Simulation summary

At the r2SCAN+U+rVV10 level, Fe4As2O9 (space group P321) shows an elastic shear modulus of 33 GPa and a Young's modulus of elasticity of 82 GPa.

At the DFT (r2SCAN) level, zinc titanium nitride (space group P-4m2) shows an elastic shear modulus of 65 GPa and a Young's modulus of elasticity of 173 GPa.

According to DFT (r2SCAN), thulium sesquisulfide (space group Pnma) has an elastic shear modulus of 48 GPa and a Young's modulus of elasticity of 123 GPa.

At the r2SCAN+U level, Li10Ni4GeO11 (space group P-1) shows an elastic shear modulus of 35 GPa and a Young's modulus of elasticity of 95 GPa.

According to DFT (r2SCAN), Fe5Pt2 intermetallic (space group C2/m) has an elastic shear modulus of 80 GPa and a Young's modulus of elasticity of 211 GPa.

At the r2SCAN+rVV10 level, Re3Se4Cl (space group P-1) shows an elastic shear modulus of 23 GPa and a Young's modulus of elasticity of 56 GPa.

According to DFT-PBEsol, NaCr5C9Se8 (space group C2/m) has an elastic shear modulus of 31 GPa and a Young's modulus of elasticity of 76 GPa.

At the r2SCAN+U level, Mg4Ni2RuO8 (space group Pmmn) shows an elastic shear modulus of 90 GPa and a Young's modulus of elasticity of 226 GPa.

At the r2SCAN+rVV10 level, Bi2GeTe4 (space group R-3m) shows an elastic shear modulus of 22 GPa and a Young's modulus of elasticity of 54 GPa.

According to r2SCAN+rVV10, Mg3SnO (magnesium tin oxide) (space group Pm-3m) has an elastic shear modulus of 56 GPa and a Young's modulus of elasticity of 136 GPa.

According to DFT (r2SCAN), NaLi6La4V8O24 (space group Pmm2) has an elastic shear modulus of 98 GPa and a Young's modulus of elasticity of 247 GPa.

According to r2SCAN+rVV10, marcasite-type osmium diphosphide has an elastic shear modulus of 174 GPa and a Young's modulus of elasticity of 416 GPa.

At the DFT (r2SCAN) level, ScCrS3 (scandium chromium sulfide) (space group P6322) shows an elastic shear modulus of 46 GPa and a Young's modulus of elasticity of 119 GPa.

According to DFT (r2SCAN), ThN (space group P63/mmc) has an elastic shear modulus of 90 GPa and a Young's modulus of elasticity of 229 GPa.

According to r2SCAN+U, LiNi2O(PO4) (space group Cc) has an elastic shear modulus of 66 GPa and a Young's modulus of elasticity of 171 GPa.

At the r2SCAN+rVV10 level, ZnReCl6 (zinc rhenium chloride) (space group P-31c) shows an elastic shear modulus of 12 GPa and a Young's modulus of elasticity of 30 GPa.